Computed values

[AM05] MgZrRu4 in F-43m, on the lattice of MgZrCo4: density of states within about 0.2 eV of the Fermi level = 0.789 states/eV per atom
[DFT-PBEsol] Hf2SiN in Immm: density of states within about 0.2 eV of the Fermi level = 0.480 states/eV per atom, mean Fermi velocity = 4.163 10⁵ m/s, shear modulus (Hill average) = 44.40 GPa, Young's modulus (Hill average) = 121.8 GPa, Poisson's ratio (Hill average) = 0.371, longitudinal speed of sound in a polycrystal = 4.415 km/s
[optB88-vdW] RhLaP in I41md: density of states within about 0.2 eV of the Fermi level = 0.567 states/eV per atom
[PBEsol+SOC] GaZr3 in P63/mmc: density of states within about 0.2 eV of the Fermi level = 0.923 states/eV per atom
[r2SCAN+rVV10] Co2NiSi2 in P3m1: density of states within about 0.2 eV of the Fermi level = 0.696 states/eV per atom
[DFT-HSE06] niobium germanium carbide MAX phase in P63/mmc: density of states within about 0.2 eV of the Fermi level = 0.279 states/eV per atom
[r2SCAN+D3(BJ)-ATM] Ti2NbMg in P4/mmm: density of states within about 0.2 eV of the Fermi level = 1.222 states/eV per atom, mean Fermi velocity = 2.705 10⁵ m/s
[DFT-PBEsol] In2PdHf in P4/mmm: density of states within about 0.2 eV of the Fermi level = 0.381 states/eV per atom, mean Fermi velocity = 6.167 10⁵ m/s, shear modulus (Hill average) = 47.74 GPa, Young's modulus (Hill average) = 126.7 GPa, elastic constant C11 = 171.6 GPa, elastic constant C12 = 86.65 GPa
[vdW-DF-cx] Al3AuAg2Zr3 in P-62m: density of states within about 0.2 eV of the Fermi level = 0.658 states/eV per atom
[LAK] GaZnTi2 in I4/mmm: density of states within about 0.2 eV of the Fermi level = 0.825 states/eV per atom, mean Fermi velocity = 3.028 10⁵ m/s
[DFT-PBEsol] HfNb2Mn3 in P4/mmm: density of states within about 0.2 eV of the Fermi level = 0.727 states/eV per atom, spin polarisation near the Fermi level = -13.60 %, shear modulus (Hill average) = 85.46 GPa, Young's modulus (Hill average) = 226.2 GPa, elastic constant C11 = 405.8 GPa, elastic constant C12 = 119.8 GPa
[LDA (VWN)] AgHf in P21/m, on the lattice of HfPd: density of states within about 0.2 eV of the Fermi level = 0.997 states/eV per atom, mean Fermi velocity = 2.645 10⁵ m/s